Simulation summary

* SrBiFeTiO6 (R3, No. 146), Se_O defect (next to 1 Fe and 1 Ti), 1/24 substitution: DD-r²SCANH (remark: not the ground state) theoretical widest DOS gap near the Fermi level E_F 2.671 eV, theoretical E_LUMO − E_HOMO 2.671 eV, M_tot per cell 20 Bohr magnetons, largest single-site spin moment (m_max) 4.027 Bohr magnetons